the gas-phase ligand exchange WH3Cl2 + AlH3 → WH4Cl + AlH2Cl by transition-state theory with Eckart tunneling on PW6B95-D3(BJ)//ωB97X-D3(BJ) (remark: not checked against measurements; in ωB97M-V at 300 °C it's limited by collisions, so only an upper bound; one step's saddle wasn't found in DFT; part of the path wasn't followed, so the barrier may be higher; overstated, as the saddle lies below the reactants; the pair may be trapped as a complex; strong spin-orbit coupling is left out) → log10(k∞/cm³ molecule⁻¹ s⁻¹) at 100 °C -9.4, log10(k∞/cm³ molecule⁻¹ s⁻¹) at 200 °C -9.3, log10(k∞/cm³ molecule⁻¹ s⁻¹) at 300 °C -9.3, log10(k∞/cm³ molecule⁻¹ s⁻¹) at 400 °C -9.3
monoclinic zirconia, interstitial F next to Ti substituting for Zr (Fᵢ–Ti_Zr), charge -2, spin 1/2, about C1 symmetry, nucleus: Ti with 7 O at 1.97 to 2.44 Å, part of the defect and with the most spin by PBEsol on HSE06 geometries (remark: transition-metal guests' couplings missed their lab check; the orbital term is left out, and may be large) → ⁴⁷Ti anisotropic hyperfine coupling b (A∥ = a + 2b) 12.5 MHz
(101) surface of α-cristobalite SiO₂ with 4.9 Q³ silanols per nm², reaction O-SnBr3* + NH3 → O-SnBr2(NH2)* + HBr (co-reactant's ligand exchange; following O-H* + SnBr4 → O-SnBr3* + HBr; the grafted Sn is bonded to one O of the surface), computational cell spanning 1.63 nm^2 by r2SCAN+rVV10 → length of the new tin–nitrogen bond in the reaction product 2.02 Å, length of the new hydrogen–oxygen bond in the reaction product 0.99 Å
monoclinic hafnium oxide [P2₁/c], Zr substituting for Hf next to La substituting for Hf (Zr_Hf–La_Hf), charge +1, spin 1, about C1 symmetry, nucleus: Hf with 7 O at 2.02 to 2.45 Å, 5.06 Å from the atom with the most spin by r2SCAN on HSE06 geometries → spin density integrated over the atom's Voronoi cell -0.012 electrons
aluminum antimonide [F4̄3m], struck Al lattice atom, 144-atom simulation box at 0 K, 4 bonded Sb neighbours, impulse along [-1 1 0.2] at 43° to the direction towards one of them, Al atom 4.3 Å forward along the recoil axis and 0.6 Å off it by r2SCAN molecular dynamics (remark: not checked against measurements) → threshold displacement energy for any permanent damage 9.52 eV, displacement threshold energy Ed for creating a Frenkel pair of any atom 9.52 eV
4H-SiC [P63mc], Si on C's site next to interstitial F, 4H polytype, charge 0, spin 1/2, on the hexagonal site of C, about Cs symmetry, nucleus: Si with 1 F at 1.90 Å and 4 Si at 2.18 to 2.24 Å, part of the defect and with the most spin by DD-PBE0 on HSE06 geometries (remark: this charge is never the stable one) → spin density integrated over the atom's Voronoi cell 0.227 electrons
amorphous In-Zn oxide (In:Zn = 1:3), In atom (bonded to 6 O at 2.07 to 2.33 Å), defect-free, quenched sample 5 by LAK on r2SCAN geometries (remark: such values missed their lab check, which had only other elements; a learned potential made the glass) → C_Q (e²qQ/h) of ¹¹⁵In -162 MHz
As dangling bond (backed by one As, one Ga and one In) with O in place of the As near the interface of Al₂O₃ on As-terminated In₀.₅Ga₀.₅As(001), In₀.₅Ga₀.₅As side of interface 2 with Al₂O₃ (lower In₀.₅Ga₀.₅As(001) face, As-terminated), distance 1.3 Å by HSE06 (remark: one site in one model; the defect moves or rebonds away from this site) → spin-only total magnetic moment of the supercell, charge state +2 0.00 Bohr magnetons, nearest-neighbour distance of the O atom (O–As), q = +2 1.912 Å, net atomic charge on the O atom from IAO population analysis, charge state +2 -0.72 e
C_Si near the interface of SiO₂ with the polar (0001) and (000-1) faces of 4H-SiC, SiO₂/4H-SiC interface #2 (C-face, (0001̄)), 1.3 Å on the amorphous SiO₂ side, bonded to 4 O by TASK (remark: one site in one model; shallow levels aren't counted; includes a wider rearrangement of the stack; involves a charge that breaks a bond of the interface's own) → stable charge state in the p-type limit (EF at the top of the 4H-SiC valence band) 0.00 e, stable charge state at the CBM of 4H-SiC -2 e
single Zr atom adsorbed at an A-type, square-microfaceted step of Os(0001) by transition-state theory on RPBE with r2SCAN+rVV10's prefactor (remark: the same calculation in r2SCAN+rVV10 missed its lab check on barriers; the prefactor is assumed, and may be tenfold off) → frequency per pathway of exchange descent at the step edge at 25 °C 0.00062 s⁻¹, frequency per pathway of exchange descent at the step edge at 100 °C 0.86 s⁻¹, frequency per pathway of exchange descent at the step edge at 250 °C 3200 s⁻¹, frequency per pathway of exchange descent at the step edge at 400 °C 310000 s⁻¹
α-alumina, interstitial H next to Zn substituting for Al (Hᵢ–Zn_Al), charge -1, spin 1/2, about C3 symmetry, nucleus: Al with 6 O at 1.88 to 1.97 Å and 1 H at 1.95 Å, 1.95 Å from the atom with the most spin by r2SCAN on HSE06 geometries (remark: this charge is never the stable one) → ²⁷Al quadrupolar coupling constant 1.00 MHz, spin density integrated over the atom's Voronoi cell 0.001 electrons
hydroxylated bixbyite In₂O₃(111) surface with 3.4 bridging OH groups per nm², surface In atom (bonded to 5 O, and to Cl of the adsorbate; 1.7 Å below the adsorbate-free surface's top heavy atom; one of 2 alike) beside reacted SiMe3Cl (split into C3H9Si (on O) and Cl (on In)), coverage = 0.56/nm2 by PBEsol ΔSCF on r2SCAN+rVV10 geometries (remark: its lab check passed, but had no case like this; its calibration, in a metal, may not carry over; other products may be lower) → In 3d5/2 binding energy (referenced to the vacuum level of the adsorbate-free surface, calibrated to one measured line) 448.57 eV
atomic oxygen occupying a subsurface interstice of the stepped Ru(101̄5) facet, weakest-bound of 5 O_ads per cell (4.9 nm⁻²) taken to its lowest-energy O_sub site ≤ 2.15 Å deep, the rest remaining O_ads by rev-vdW-DF2 → maximum host-atom displacement induced by all O atoms in the cell 1.10 Å, lattice distortion energy of the host per cell, induced by all O atoms together 2.86 eV
(100) surface of β-ZrF₄, ligand transfer F* + Al(C2H5)3 → C2H5* + AlF(C2H5)2, which hands C2H5 to a top Zr atom (originally bonded to 6 F), in-plane supercell area: 1.54 nm2 by rev-vdW-DF2//r2SCAN+rVV10 (remark: r2SCAN+rVV10 missed its lab check on barriers; a higher saddle may lie on the way; a lower path may exist; the product has a lower form) → overall barrier including desorption (largest rise from any state to a later one) 2.05 eV
elementary step *HCl → *Cl + *H on Rh(100) by harmonic transition-state theory on optB88-vdW//rev-vdW-DF2 (remark: the same calculation in rev-vdW-DF2 missed its lab check on barriers; no saddle, as the path falls straight to the products; a reactant or product has no intact minimum) → log10 of the reverse rate coefficient in s⁻¹ per surface site at 300 °C, for unit coverages of the reacting species -0.5
amorphous In-Zn oxide (In:Zn = 2:1), O atom (bonded to 3 In; 2.58 Å from the defect) at an O vacancy with one H 3.1 Å away (charge -1; as H on metal; the missing O was bonded to 3 In; the metals nearest to the vacant site are In at 1.5 Å, In at 2.1 Å, In at 2.4 Å, Zn at 2.4 Å and In at 3.6 Å) by HSE06 on r2SCAN geometries (remark: such values missed their lab check; a learned potential made the glass; it may ionize in a larger cell; metals trap two of the electrons, and in HSE06 such forms are almost never as stable as charge +1; includes a lasting rearrangement of the glass) → C_Q(¹⁷O) 4.90 MHz